First-principles data

Cs2NaTlF6 (Fm-3m), O-on-F substitution (O_F), 16.7% O substitution by r²SCAN -> lattice constant a 9.011 Å, mean distance from the doped site to its 2 nearest neighbours 2.300 Å, change in volume per atom 0.630 %
Ti4SnN2O (P-6m2), neutral vacancy on the Ti sublattice (V_Ti) (6-fold site), 32 atoms per supercell, pure elements as reference by r²SCAN -> defect formation energy 1.42 eV
Y2RhSn(100) surface (P21/m), 11.6 Å thin film by MACE-MPA-0 (machine-learned potential) -> surface energy 0.88 J/m²
Cs2Pt3Se4 (Fmmm), Br-on-Se substitution (Br_Se), 1 out of 16 by DD-RSH-CAM -> calculated widest gap near the Fermi level 1.103 eV, calculated gap between filled and empty levels 0.981 eV, net spin moment of the cell 1 μB, largest spin moment on one atom 0.257 μB
Ba2SrCaSe4 (P2/m) by r²SCAN -> lattice constant a 7.804 Å, lattice constant b 4.507 Å, lattice constant c 7.828 Å
Ca2Pt3Zn (R-3m), neutral N interstitial, 24-atom cell, from the pure elements by r2SCAN+SOC -> defect formation energy 1.82 eV
Cr2WMoN4 (P-6m2) by GGA-PBEsol -> calculated band gap 0.00 eV
Ti2WCu4Al(010) surface (P21/m), 5.0 Å thin film by AM05 (remark: doubtful: it includes the strain energy of another functional's geometry) -> surface energy 2.32 J/m²
ZrSHBr, neutral vacancy on the Br sublattice (V_Br) in a sheet, supercell size: 48 atoms by HSE (remark: doubtful) -> calculated widest gap near the Fermi level 1.130 eV
scheelite-type ZrSiO4, Ir-on-Si substitution (Ir_Si), 12.5% Ir substitution by DD-r2SCANH -> calculated gap between filled and empty levels 2.594 eV, net spin moment of the cell 1 μB, largest spin moment on one atom 0.700 μB
Y8AuGe5 (I-4) by GGA-PBEsol -> density of states within about 0.4 eV of the Fermi level 0.571 states/eV per atom
CaY2O4 (Fd-3m) by SCAN0 -> calculated band gap 6.80 eV
CaAgTaS4 (Cmcm), La-on-Ca substitution (La_Ca), 1 out of 4 by GGA-PBEsol -> substitution energy 0.35 eV
W2Mo7Pt3 (Pm), Ti-on-Mo substitution (Ti_Mo) (site 3 of 4), 1 out of 14 by r²SCAN -> density of states within about 0.4 eV of the Fermi level 0.820 states/eV per atom
Ti6HfCN6 (R3m) by PBEsol+DMFT -> largest lasting moment of a d shell in the paramagnet 0.099 μB, largest instantaneous moment of a d shell 1.443 μB
TiMoAl2 (Imm2) by PET-OMat-S (machine-learned potential) -> volume 15.7 Å³ per atom
MoSSe (R3m), two-dimensional crystal, number of layers: 4 by LDA (remark: doubtful) -> electron affinity 4.00 eV
Ti2CoGa(110) surface (P4/mmm), 5.9 Å thin film by AM05 -> density of states within about 0.2 eV of the Fermi level 0.830 states/eV per atom
Nb2Mn3Ir (P63/mmc), neutral Mn-on-Nb antisite, 36-atom cell, from the pure elements by r2SCAN+rVV10 (remark: doubtful: it includes the strain energy of another functional's geometry) -> defect formation energy -0.93 eV
MgPtO3(11-20) surface (R3c), 10.3 Å thin film by BEEF-vdW -> ionization potential 6.35 eV
MnCoGe (P63/mmc) by PBEsol+DMFT -> largest lasting moment of a d shell in the paramagnet 2.752 μB, largest instantaneous moment of a d shell 3.095 μB
Sc4Rh2CoPd(10-10) surface (R-3m), 6.5 Å thin film by r²SCAN -> work function 3.32 eV
PtPdSi2 (Pmc21), Ge-on-Si substitution (Ge_Si) (next to 2 Pd, 4 Pt and 2 Si), 25% Ge substitution by r²SCAN -> density of states within about 0.4 eV of the Fermi level 0.248 states/eV per atom
NbSnS2Se2 (C2/m), two-dimensional crystal, number of layers: 2 by HSE06+D3(BJ) -> work function 5.57 eV